At the BEEF-vdW level, intermetallic FeCoGa(100) [#107] (film thickness 7.1 Å) (remark: doubtful: it includes the strain energy of another functional's geometry) shows a surface energy per unit area of 2.0 J/m2.
According to r2SCAN meta-GGA, niobium molybdenum silicide (Nb₅MoSi₂) [#115] has a formation enthalpy of -0.4 eV per atom.